[DFT-LDA] CoNiSi4 (space group R-3m, #166), uniaxially strained by +4.5% along [0001]: electronic density of states near the Fermi level (within about 0.2 eV) = 0.210 states/eV per atom
[WC] Cu (space group Fm-3m), -1.5% biaxial strain in the (110) plane: electronic density of states near the Fermi level (within about 0.2 eV) = 0.302 states/eV per atom, ⟨vF⟩ = 10.91 10⁵ m/s
[DFT (PBEsol)] Ni2GeSi (space group P21/m), -1.6% biaxial strain in the (100) plane: electronic density of states near the Fermi level (within about 0.2 eV) = 0.281 states/eV per atom, average in-plane normal stress (+ tensile, − compressive) = -2.827 GPa
[SCAN] B2 AuCd: electronic density of states near the Fermi level (within about 0.2 eV) = 0.239 states/eV per atom, ⟨vF⟩ = 15.70 10⁵ m/s
[WC] W2MoN3 (space group P-6m2, #187): electronic density of states near the Fermi level (within about 0.2 eV) = 0.534 states/eV per atom
[DFT (PBEsol)] PtPd2NiSi4 (space group Pm), +0.75% biaxial strain in the (001) plane: electronic density of states near the Fermi level (within about 0.2 eV) = 0.284 states/eV per atom, strain energy Es = 1.195 meV per atom, average in-plane normal stress (+ tensile, − compressive) = 1.889 GPa
[RPBE] Pt2SeTe3 (space group Pm): electronic density of states near the Fermi level (within about 0.2 eV) = 0.347 states/eV per atom
[optB86b-vdW] silicon carbide (space group P6_3/mmc, #194): electronic density of states near the Fermi level (within about 0.2 eV) = 0.124 states/eV per atom, energy difference ΔE with respect to the Cm phase = 506.7 meV per atom
[DFT (PBEsol)] vanadium diselenide, nanosheet (remark: doubtful): electronic density of states near the Fermi level (within about 0.2 eV) = 0.740 states/eV per atom, degree of spin polarisation around EF = -10.24 %, highest spin moment of any atom = 0.222 μ_B
[DFT (PBEsol)] Hf2NO (space group R-3m): electronic density of states near the Fermi level (within about 0.2 eV) = 0.387 states/eV per atom, ⟨vF⟩ = 7.213 10⁵ m/s
[DFT (PBE)] RuCuAl4 (space group Cmmm, #65), ε_biax = +1% in the (100) plane: electronic density of states near the Fermi level (within about 0.2 eV) = 0.307 states/eV per atom
[AM05] TaW6 (space group C2/m) (remark: doubtful: the k-mesh, or the interpolation on it, may be too coarse): electronic density of states near the Fermi level (within about 0.2 eV) = 0.391 states/eV per atom
[DFT (PBEsol)] CoNiGe4 (space group R-3m, #166): electronic density of states near the Fermi level (within about 0.2 eV) = 0.341 states/eV per atom
[r2SCAN+rVV10] SnCd3Se2Te2 (space group Pm), on the lattice of SnGe3Se2Te2: electronic density of states near the Fermi level (within about 0.2 eV) = 0.174 states/eV per atom
[DFT (PBEsol)] TaWSSe3 (space group P3m1, #156): electronic density of states near the Fermi level (within about 0.2 eV) = 0.438 states/eV per atom
[DFT (PBEsol)] WRu (space group P-6m2, #187): electronic density of states near the Fermi level (within about 0.2 eV) = 0.791 states/eV per atom, ⟨vF⟩ = 5.154 10⁵ m/s
[DFT (PBEsol)] CaMn2As2 (space group P-3m1, #164), ε_biax = -1% in the (0001) plane (remark: doubtful): electronic density of states near the Fermi level (within about 0.2 eV) = 0.338 states/eV per atom
[DFT (PBEsol)] In2GaSb3 (space group P3m1, #156) (remark: doubtful): electronic density of states near the Fermi level (within about 0.2 eV) = 0.038 states/eV per atom
[WC] gallium bismuthide (space group P6_3/mmc, #194): electronic density of states near the Fermi level (within about 0.2 eV) = 0.600 states/eV per atom
[r2SCAN meta-GGA] PbSi5 (space group P3m1): electronic density of states near the Fermi level (within about 0.2 eV) = 0.110 states/eV per atom, arithmetic mean of the Voigt and Reuss shear moduli = 46.19 GPa, VRH Young's modulus = 115.1 GPa, C11 = 138.5 GPa, C12 = 48.05 GPa, C13 = 35.39 GPa
[r2SCAN+rVV10] GdYO2 (space group R3m) (remark: doubtful): electronic density of states near the Fermi level (within about 0.2 eV) = 0.873 states/eV per atom, degree of spin polarisation around EF = 0.52 %
[DFT (PBEsol)] ZrWTi2N4 (space group P-3m1), +2.25% shear strain between [1-100] and [11-20]: electronic density of states near the Fermi level (within about 0.2 eV) = 0.549 states/eV per atom, strain energy Es = 2.748 meV per atom, stress in shear = 3.761 GPa
[LDA+SOC] tin ditelluride (space group P-3m1, #164), keeping the PtTe2 lattice: electronic density of states near the Fermi level (within about 0.2 eV) = 0.405 states/eV per atom, ⟨vF⟩ = 11.47 10⁵ m/s
[DFT (PBE)] Fe2Ni (space group I4/mmm, #139), ε_biax = +1.6% in the (001) plane, all other strains zero: electronic density of states near the Fermi level (within about 0.2 eV) = 0.828 states/eV per atom, ⟨vF⟩ = 3.479 10⁵ m/s, degree of spin polarisation around EF = -53.51 %, highest spin moment of any atom = 2.614 μ_B, strain energy Es = 6.074 meV per atom, average in-plane normal stress (+ tensile, − compressive) = 5.536 GPa